DFT results

Calculations on Ta₂In (I4/mmm) (at the lattice parameters of V₂In) with r²SCAN+rVV10 yield an average DOS within approximately ±0.2 eV of the Fermi level of 0.568 states/eV per atom and a mean magnitude of the group velocity on the Fermi surface of 4.564 10⁵ m/s.
Calculations on Sc3Pd2Au (P4/mmm) (on the lattice of Sc3Pd2Ni) with r²SCAN+rVV10 yield an average DOS within approximately ±0.2 eV of the Fermi level of 0.633 states/eV per atom.
Calculations on PtNi₂Co₃ (P4/mmm) (at the lattice parameters of PtNi₂Al₃) with r²SCAN+rVV10 yield an average DOS within approximately ±0.2 eV of the Fermi level of 0.886 states/eV per atom, a spin polarisation near the Fermi level of -67.61 % and a highest spin moment of any atom of 2.163 μB.
Calculations on Mg₂Pb₃ (R3̄m) with rMS-RPBEl yield an average DOS within approximately ±0.2 eV of the Fermi level of 0.489 states/eV per atom.
With HSE06, we obtain for Fe₂SnGe (P4/mmm) an average DOS within approximately ±0.2 eV of the Fermi level of 0.155 states/eV per atom.
With PBEsol, we obtain for AlB2-type HfB2 (P6/mmm) (-1.5% uniaxial strain along [11-20]) an average DOS within approximately ±0.2 eV of the Fermi level of 0.092 states/eV per atom, an E_strained − E_unstrained of 4.154 meV/atom and a uniaxial stress (tension positive) of -9.180 GPa.
Calculations on La₄Ga₂O (I4/mmm) with BLYP yield an average DOS within approximately ±0.2 eV of the Fermi level of 0.820 states/eV per atom.
Calculations on La₂AlSn (Amm2) with MS0 yield an average DOS within approximately ±0.2 eV of the Fermi level of 0.943 states/eV per atom and a mean magnitude of the group velocity on the Fermi surface of 2.471 10⁵ m/s.
Calculations on CaZnSi (C2/m) (at the lattice parameters of CaZnAl) with optB88-vdW yield an average DOS within approximately ±0.2 eV of the Fermi level of 0.305 states/eV per atom.
With HISS, we obtain for FePt₂In (P4/mmm) (remark: not the ground state) an average DOS within approximately ±0.2 eV of the Fermi level of 0.203 states/eV per atom, a spin polarisation near the Fermi level of 0.90 % and a highest spin moment of any atom of 3.566 μB.
With r²SCAN, we obtain for MoCu₃ (Pmm2) an average DOS within approximately ±0.2 eV of the Fermi level of 0.571 states/eV per atom, a mean magnitude of the group velocity on the Fermi surface of 3.249 10⁵ m/s, an intraband plasma frequency ωp (isotropic average) of 4.764 eV and a product of resistivity and electron mean free path, averaged over directions of 11.71 10⁻¹⁶ Ω m².
Calculations on RuCo₂Ga (Fm3̄m) with r²SCAN+SOC yield an average DOS within approximately ±0.2 eV of the Fermi level of 0.283 states/eV per atom, a highest spin moment of any atom of 1.699 μB and a maximum on-site orbital magnetic moment (absolute value) of 0.055 μB.
With HSE06, we obtain for Mo₄Al₃ (P6/mmm) (at the lattice parameters of Nb₄Al₃) (remark: doubtful: the average over energy may be far from the value at the Fermi level itself, and can even change the other way) an average DOS within approximately ±0.2 eV of the Fermi level of 0.524 states/eV per atom.
With r²SCAN, we obtain for Ga (Cmcm) (at 9 GPa) an average DOS within approximately ±0.2 eV of the Fermi level of 0.286 states/eV per atom and a mean magnitude of the group velocity on the Fermi surface of 15.30 10⁵ m/s.
Calculations on Sc₂TiRu₃Si₃ (Amm2) with HSE06 yield an average DOS within approximately ±0.2 eV of the Fermi level of 0.247 states/eV per atom.
Calculations on NbPt2Al (P4/mmm) with AM05 yield an average DOS within approximately ±0.2 eV of the Fermi level of 0.652 states/eV per atom and a mean magnitude of the group velocity on the Fermi surface of 4.163 10⁵ m/s.
Calculations on Hf₂TiC₂ (R3̄m) with WC yield an average DOS within approximately ±0.2 eV of the Fermi level of 0.413 states/eV per atom.
Calculations on CaMoB₄ (P6/mmm) with r²SCAN+rVV10 yield an average DOS within approximately ±0.2 eV of the Fermi level of 0.200 states/eV per atom, an intraband plasma frequency ωp (isotropic average) of 4.627 eV, an ab-plane unscreened plasma frequency of 5.365 eV, a Drude plasma energy ħω_p along the c axis of 2.584 eV, a product of resistivity and electron mean free path, averaged over directions of 15.26 10⁻¹⁶ Ω m² and an in-plane ρλ product of 11.61 10⁻¹⁶ Ω m².
With r²SCAN+SOC, we obtain for VZrCN (R3m) an average DOS within approximately ±0.2 eV of the Fermi level of 0.439 states/eV per atom.
Calculations on La₂AsTe (P4/mmm) with HSE06 yield an average DOS within approximately ±0.2 eV of the Fermi level of 0.300 states/eV per atom, a mean magnitude of the group velocity on the Fermi surface of 8.412 10⁵ m/s, a Hill-averaged shear modulus GH of 37.12 GPa, an isotropic Young's modulus in the Voigt–Reuss–Hill (VRH) scheme of 93.77 GPa, an elastic stiffness c11 of 114.0 GPa and an elastic stiffness c12 of 65.65 GPa.
With LDA, we obtain for IrPt₂ (I4/mmm) an average DOS within approximately ±0.2 eV of the Fermi level of 1.768 states/eV per atom and a mean magnitude of the group velocity on the Fermi surface of 3.680 10⁵ m/s.
With HSE12, we obtain for La₃Sb₂Te (P3̄m1) (at the lattice parameters of Y₃Sb₂Te) an average DOS within approximately ±0.2 eV of the Fermi level of 0.254 states/eV per atom.
With HSE06, we obtain for BaLaNi₂Bi₂ (P3̄m1) an average DOS within approximately ±0.2 eV of the Fermi level of 0.304 states/eV per atom.
Calculations on HfNb₂TiN₂ (Pm) with HSE06 yield an average DOS within approximately ±0.2 eV of the Fermi level of 0.261 states/eV per atom.
Calculations on TiCu₂Al (Fm3̄m) (-1.6% (001) biaxial strain) with HSE06 yield an average DOS within approximately ±0.2 eV of the Fermi level of 0.332 states/eV per atom, a mean magnitude of the group velocity on the Fermi surface of 6.395 10⁵ m/s, an E_strained − E_unstrained of 2.609 meV/atom and an avg. in-plane stress (+ = tension) of -1.998 GPa.
With vdW-DF-cx, we obtain for Ti₂CuB₂ (P4/mbm) an average DOS within approximately ±0.2 eV of the Fermi level of 0.549 states/eV per atom.
With WC, we obtain for VPd (Pmma) an average DOS within approximately ±0.2 eV of the Fermi level of 1.222 states/eV per atom and a mean magnitude of the group velocity on the Fermi surface of 2.746 10⁵ m/s.
Calculations on Cu₃Sn (P6₃/mmc) (+3% biaxial strain parallel to (112̄0), zero out-of-plane strain) with LDA yield an average DOS within approximately ±0.2 eV of the Fermi level of 0.287 states/eV per atom, an E_strained − E_unstrained of 20.69 meV/atom and an avg. in-plane stress (+ = tension) of 7.452 GPa.
With PBEsol, we obtain for LiSmS₂ (R3̄m) ([0001], [112̄0] shear strain component = +3.38%) an average DOS within approximately ±0.2 eV of the Fermi level of 2.211 states/eV per atom, a mean magnitude of the group velocity on the Fermi surface of 0.550 10⁵ m/s, a spin polarisation near the Fermi level of 100 %, a highest spin moment of any atom of 5.213 μB, an E_strained − E_unstrained of 1.512 meV/atom and a shear stress τ of 0.710 GPa.
With PBEsol, we obtain for TiO (P-62m) (-0.8% biaxial strain in the (10-10) plane) an average DOS within approximately ±0.2 eV of the Fermi level of 0.145 states/eV per atom, an E_strained − E_unstrained of 1.925 meV/atom and an avg. in-plane stress (+ = tension) of -3.854 GPa.
Calculations on SnPtS₂Te₂ (P3m1) (+2% biaxial strain parallel to (0001), zero out-of-plane strain) with rVV10 (remark: doubtful: it relaxed to a cell whose proportions differ from the given one's by over 8%) yield an average DOS within approximately ±0.2 eV of the Fermi level of 0.403 states/eV per atom, an E_strained − E_unstrained of 8.064 meV/atom and an avg. in-plane stress (+ = tension) of 2.483 GPa.
Calculations on Nb₃Ru (Pm3̄n) with r²SCAN yield an average DOS within approximately ±0.2 eV of the Fermi level of 0.667 states/eV per atom.